When the gas-phase dissociative electron attachment e⁻ + AsCl₂(hmds) → AsCl₂ + hmds⁻ (hmds: bis(trimethylsilyl)amido) is calculated with ωB97M-V//ωB97X-D3(BJ) (remark: not checked against measurements), the thermochemical onset at 0 K is 0.60 eV. When the reaction O-La(C5H5)2* + H2O → O-La(C5H5)(OH)* + CpH (co-reactant's ligand exchange; following O-H* + LaCp3 → O-La(C5H5)2* + CpH; the grafted La is bonded to one O and two OH of the surface) on hydroxylated hexagonal La2O3(0001), with 10.0 OH per nm² (1.20 nm² cell) is calculated with rev-vdW-DF2//r2SCAN+rVV10 (remark: r2SCAN+rVV10 missed its lab check on barriers; the barrier may be largely the molecule's release from another site; the reference surface relaxed to a lower form; the surface rearranged as it relaxed), the transition-state energy relative to the adsorbed state is 0.85 eV, the ETS − E(separated reactants) is -0.06 eV, the reverse activation energy from the adsorbed products is 0.36 eV and the overall activation energy, largest rise from any state to a later one, with desorption included is 0.99 eV. We ran HSE06 on a gold–manganese defect pair (Au_Si–Mnᵢ) in Si (charge +1, spin 3/2, about C3v symmetry, nucleus: Si with 3 Si at 2.35 to 2.37 Å, 1 Au at 2.50 Å and 1 Mn at 2.72 Å, 2.72 Å from the atom with the most spin, mean of 3 alike) (remark: may be spin-contaminated; sensitive to the k-mesh) and found that its Voronoi spin population of the atom is -0.182 electrons, its spin-up minus spin-down s occupation in the atom's PAW sphere is -0.010 electrons and its integrated p spin density inside the atomic PAW sphere is -0.074 electrons. We ran PBEsol on the band of the antisymmetric C-H stretch of CH3 bonded to C (4 modes per cell) at the reacting site after the step O-H* + Ru(EtCp)(dmpd) → O-Ru(dmpd)* + EtCpH (dmpd = 2,4-dimethylpentadienyl) on α-cristobalite SiO2(101) with 4.9 single silanols per nm² (1.6 nm² cell) (remark: not checked against measurements; the product may have lower forms) and found that its infrared band strength per cell for out-of-plane polarisation is 7.2 km/mol. When atomic Rh adsorbed on Si-terminated MnP-type RhSi(011) (axes b < a < c) precovered with 7.6 Cl per nm² (in-plane cell area 1.58 nm²) is calculated with rev-vdW-DF2 (remark: this method missed its lab check on clean surfaces; the surface itself rearranges), the formation energy relative to the Rh bulk phase is 0.23 eV and the E_ads − E_ads(clean surface), positive if weaker is -0.47 eV. We ran RPBE//rev-vdW-DF2 on the reaction Mo((CH3)3CN)2(N(CH3)2)2(g) + 2 SiH3CH3(g) → MoSi2(s) + 2 CH3C(CH2)CH3(g) + 2/3 CH2CCH2(g) + 2 CH3NCH2(g) + 20/3 H2(g) + N2(g) (remark: this method missed its lab check, putting depositions too far uphill) and found that its reaction energy without zero-point or thermal corrections is 3.80 eV, its reaction free energy at 200 °C with each gas at 1 bar is -3.26 eV, its reaction free energy at 300 °C with each gas at 1 bar is -4.48 eV and its reaction free energy at 400 °C with each gas at 1 bar is -5.72 eV. When interstitially incorporated Mo in amorphous GeSe₂ (net charge 0, mean of the cells) is calculated with r2SCAN (remark: not checked against measurements; a learned potential made the glass; an electronic state is unsure; the guest binds to a flaw of the glass in some cells; a lower path may be missing), the energy barrier to migrate 10 Å from the most stable site is 2.49 eV. We ran HISS on O vacancy with 2 added H atoms near the amorphous La₂O₃/amorphous SiO₂ interface (a-La₂O₃ side of interface 1, d = 1.8 Å) (remark: one site in one model; the defect moves or rebonds away from this site; a lower structure may be missing; the passivant doesn't stay bonded at the defect; an unsure charge correction; its depth differs with its charge; not checked against measurements) and found that its passivation reaction energy referenced to H₂ molecules, with the Fermi level at mid-gap of amorphous La₂O₃ (negative = exothermic) is -1.89 eV. When interstitial Cr in rhombohedral Sb2Te3 (R-3m) is calculated with HSE06 (remark: an unsure finite-size correction; a lower state may be missing; a charge may not be stable; this method missed its lab check on levels), the zero-phonon line (ZPL) for electron capture at q = +2 is 0.31 eV, the dFC (electron capture, initial charge state +2) is 0.09 eV, the peak emission energy Eem for electron capture at charge +2 (if radiative) is 0.22 eV and the 300 K emission peak width (FWHM) for capture of a CBM electron by the +2 charge state is 0.16 eV. We ran r2SCAN+rVV10 on Li-Hf co-doped wurtzite GaN with 4.17% Li and 8.33% Hf on the cation sites (zero external stress, single Ga₄₂Hf₄Li₂N₄₈ SQS cell, lowest-lying free (unconstrained) switching path found, 48-f.u. cell) and found that its transition-state cell volume normalized per cation site is 23.75 Å^3, its lattice parameter ratio c/a of the transition-state structure is 1.637 and its computed bandgap energy (at the transition state) is 1.9 eV. We ran HSE06 on r2SCAN+rVV10 geometries on wurtzite GaN with Be on 12.5% of the cation sites and Sn on 12.5% of the cation sites (stress-free, one quasi-random Ga36Be6Sn6N48 cell) (remark: this method missed its lab check) and found that its computed bandgap energy (counting any defect levels) is 2.4 eV. We ran HSE06 on r2SCAN geometries on an O atom (bonded to 1 In and 2 Ga; 3.91 Å from the defect) at an O vacancy (charge +2; the missing O was bonded to 3 Ga; nearest metals Ga at 2.0 Å, Ga at 2.1 Å, Ga at 2.2 Å, In at 3.2 Å and Ga at 3.7 Å) in a-In-Ga-O (cation ratio In:Ga = 1:2) (remark: such values missed their lab check; a learned potential made the glass; includes a lasting rearrangement of the glass) and found that its ¹⁷O C_Q is 5.51 MHz. We ran transition-state theory with Eckart tunneling on PBE0-D3(BJ)//ωB97X-D3(BJ) on the protolytic elimination of HF from IrF₆ + CH₃CH₂OH to form Ir(CH₃CH₂O)F₅ in the gas phase (remark: the same calculation in ωB97M-V missed its lab check on rates; strong spin-orbit coupling is left out) and found that its log10 rate constant (cm3 molecule-1 s-1, 100 °C, high-P limit) is -26.5, its log10 rate constant (cm3 molecule-1 s-1, 200 °C, high-P limit) is -23.6, its log10 rate constant (cm3 molecule-1 s-1, 300 °C, high-P limit) is -21.6 and its log10 rate constant (cm3 molecule-1 s-1, 400 °C, high-P limit) is -20.2. When Gd/F co-substituted polar orthorhombic ZrO₂, Gd at 12.5% of the cation sublattice and F at 6.25% of the anion sublattice (zero external stress, single Zr₂₈Gd₄O₆₀F₄ SQS cell, lowest-lying free (unconstrained) switching path found, 32-f.u. cell) is calculated with r2SCAN (remark: not checked against measurements), the polarisation switching barrier is 40.3 meV per formula unit. We ran ωB97M-V/C-PCM//B3LYP-D4 on Mo–O bond cleavage in MoO₂(OH)-OMoO₂OH (a cluster model of MoO₃) by HF in aqueous solution (microsolvated with 1 extra explicit H₂O, c(etchant) = 1 mol L⁻¹, new group adds to the metal first) (remark: this method missed its lab check; no saddle was found, so a constrained structure stands in for it; includes the metal's uptake of water; the metal may hold too few waters; forms with a further bridge, which can be much lower, were left out) and found that its G(TS2) − G(separated reactants) for the Mo–O bond-breaking step at 25 °C is 27.5 kJ/mol. We ran r2SCAN on a platinum substitutional on aluminum (PtAl) in ordered In₀.₁₂₅Al₀.₈₇₅N (Cm, #8) (chemically ordered alloy, 2a site, 4 N neighbors, mean bond length 1.91 Å) and found that its d_min(Pt–N), q = -2 is 2.07 Å, its displacement of Pt from the lattice site in charge state -2 is 0.53 Å, its d_min(Pt–N), q = -3 is 2.10 Å and its displacement of Pt from the lattice site in charge state -3 is 0.72 Å. When an added N atom (bonded to 1 O at 1.46 Å, 1 In at 2.08 Å and 2 Hf at 2.16 to 2.52 Å; 0.4 Å into the amorphous In2O3 from the interface) at an O vacancy with 2 N in place of 2 O beside it (charge +2; 0.6 Å into the amorphous In2O3 from the interface) in a stack of a-HfO₂/a-In₂O₃ stack is calculated with HSE06 (remark: one small model of the interface; includes a wider rearrangement of the stack), the IAO atomic charge of nitrogen in the electronic ground state is -0.57 e. We ran r2SCAN+rVV10 on the band of the C-H stretch of CH bonded to two C and two Mo (4 modes per cell) at the reacting site after the step RuCp2 → Ru(C5H5)* + C5H5* on clean Mo(110) (in-plane cell area of 1.1 nm²) (remark: such values missed their lab check in r2SCAN+rVV10; the product may have lower forms) and found that its harmonic wavenumber of the lowest mode in the band is 3110 cm⁻¹ and its highest harmonic frequency in the band is 3145 cm⁻¹. We ran r2SCAN on a titanium–vacancy defect pair (TiMo–VS) in molybdenite (MoS₂) (P6₃/mmc, #194) (2H polytype, at the measured lattice, charge 0, atom: S with 2 Mo at 2.31 to 2.32 Å and 1 Ti at 2.32 Å, 2.3 Å from the defect) (remark: the ground state's spin is unsure) and found that its net Bader charge on S in the ground state is -0.80 e. We ran RPBE at r2SCAN's lattice on a nitrogen–phosphorus defect pair (NO–PGe) in α-quartz GeO₂ (charge 0, C1 symmetry, local vibrational mode: the 2nd highest of 7) (remark: its lab check passed, but had no case like this; may lie within the host's longitudinal optical band) and found that its harmonic wavenumber is 951 cm⁻¹. When the band of the rock of CH3 bonded to three Ru (the lower in wavenumber of 2 such; one mode per cell) at the reacting site after the step OMe* → O* + CH3* (earlier: OMe is adsorbed alone) on clean Ru(0001) (in-plane cell area of 1.0 nm²) is calculated with rev-vdW-DF2 (remark: not checked against measurements; the product may have lower forms), the infrared band strength per cell for out-of-plane polarisation is 0.0 km/mol. We ran LDA on La-doped, O-deficient tetragonal HfO₂ (P42/nmc) with La on 12.5% of cation sites and compensating vacancies on 3.12% of O sites (epitaxially strained to the (111) plane of the polar phase at +2% biaxial strain, in its own lowest-energy orientation, single Hf₂₈La₄O₆₂ SQS) (remark: the same calculation in r2SCAN+rVV10 missed its lab check; the tetragonal cell is distorted, and is tetragonal only on average) and found that its total energy minus that of the monoclinic film is -60.6 meV per formula unit. We ran r2SCAN+rVV10//rev-vdW-DF2 on the reaction NH* → H* + N* on Al/Cu-terminated η2-CuAl(001) (axes b < c < a) (remark: the same calculation in rev-vdW-DF2 missed its lab check) and found that its ETS − EIS, with the adsorbed reactant as initial state is 1.80 eV. We ran HSE06-D3(BJ)//r2SCAN+rVV10 on the etch step (*Ge)2(*GeH)GeH + HF(g) → (*Ge)2GeHF + *GeH2 (HF breaking the Ge-Ge dimer bond) on Ge(100)-(2×1), with one H on each dimer atom (1.28 nm² cell) (remark: r2SCAN+rVV10 missed its lab check on barriers) and found that its intrinsic activation barrier (referenced to the adsorbed reactants) is 1.50 eV. When a gold substitutional on gallium (AuGa) in InGaZnO₄ (P2/m, #10) (Ga and Zn ordered in rows, charge -1, spin 1/2, about Cs symmetry, nucleus: O with 1 Ga at 1.82 Å, 2 Zn at 1.92 to 2.12 Å and 1 Au at 2.26 Å, 2.26 Å from the atom with the most spin, mean of 2 alike) is calculated with r2SCAN on HSE06 geometries (remark: in a test radical the isotropic part was over 25% off the all-electron value), the ¹⁷O A_iso is -55.6 MHz and the ¹⁷O dipolar hyperfine coupling T (A∥ = a_iso + 2T) is -17.4 MHz. When the gas-phase oxidative addition of HBr to Pt(CH₃)₂ to form PtH(CH₃)₂Br is calculated with r2SCAN-D4//ωB97X-D3(BJ) (remark: the same calculation in ωB97M-V missed its lab check on transition metals' reaction enthalpies; the path may end in a higher isomer of the product), the ΔHr(T = 298 K) is -128.3 kJ/mol. When substitutional iron (Fe_Ga) with additional hydrogen near the a-SiO₂/a-InGaZnO₄ heterointerface (a-InGaZnO₄ side of interface 1, d = 2.6 Å) is calculated with HSE06 (remark: one site in one model; one charge is only metastable; the glass itself may hold the carrier; not checked against measurements), the (+1/0) charge transition level above the VBM of amorphous InGaZnO₄ is 3.13 eV. We ran HSE06 on a magnesium–nitrogen defect pair (MgIn–NO) in bixbyite In₂O₃ (charge +1, spin 1/2, on the In site with 6 O at a mean 2.19 Å, about C1 symmetry, nucleus: In with 5 O at 2.12 to 2.24 Å and 1 N at 2.29 Å, 2.29 Å from the atom with the most spin) and found that its Voronoi spin population of the atom is -0.002 electrons, its spin-up minus spin-down s occupation in the atom's PAW sphere is -0.004 electrons, its integrated p spin density inside the atomic PAW sphere is -0.002 electrons and its Nd↑ − Nd↓ in the atom's PAW sphere is 0.002 electrons. When the short-circuited TaC(111)/wz-Zn₀.₆₇Mg₀.₃₃O(0001)/TaC(111) heterostructure with each electrode terminated by its C plane (8 cation layers, ordered alloy whose minority cations form zigzag chains, rocksalt TaC pseudomorphic to the film, single ferroelectric domain, abrupt junctions) is calculated with LDA on r2SCAN+rVV10 geometries (remark: the same calculation in HSE06 missed its lab check; a band edge is near the Fermi level in r2SCAN+rVV10, so carriers may spill into the film), the electron SBH at the interface on the tail side of the polarization vector is -0.97 eV, the electron Schottky barrier height with polarization pointing toward the interface is 0.71 eV, the p-type Schottky barrier with polarisation pointing away from the interface is 2.60 eV and the hole injection barrier at the electrode to which the polarization points is 0.92 eV. We ran r2SCAN on SiC (P6₃mc, #186) (6H, uniaxial tensile stress along [10-10]) and found that its lowest normal-mode frequency of a small supercell at tensile strain ε = 15% (centre-of-mass translations omitted, negative for an unstable mode) is 2.27 THz. When the reaction (CH3)2NNH2* → CH3N(CH2)NH2* + H* on Ir(111) precovered with 1.9 (MeCp) per nm² (1.61 nm² cell) is calculated with rev-vdW-DF2, the length of the breaking C-H bond in the transition state is 1.53 Å, the absolute value of the transition-state imaginary frequency, frozen slab is 820 cm⁻¹, the net QTAIM charge on the adsorbate in the transition state is 0.21 e and the ZPE correction to the forward barrier is -0.13 eV. We ran PBEsol on HSE06 geometries on an O vacancy (charge 0; 0.1 Å into the amorphous Al2O3 from the interface; nearest its centre are In at 1.7 Å, Al at 1.9 Å and O at 2.0 Å) in a stack of amorphous Al₂O₃ film on bixbyite-phase In₂O₃(001) (remark: atoms' shifts narrowly missed their lab check; one small model of the interface; includes a wider rearrangement of the stack) and found that its initial-state shift in the 1s binding energy of one oxygen atom caused by the defect centered 3.3 Å away is -0.32 eV, its initial-state shift in the 1s binding energy of one oxygen atom caused by the defect centered 3.4 Å away is 0.15 eV, its initial-state shift in the 3d binding energy of one indium atom caused by the defect centered 3.5 Å away is 0.23 eV, its initial-state shift in the 2p binding energy of one aluminum atom caused by the defect centered 3.6 Å away is 0.12 eV and its initial-state shift in the 2p binding energy of one aluminum atom caused by the defect centered 3.7 Å away is 0.33 eV.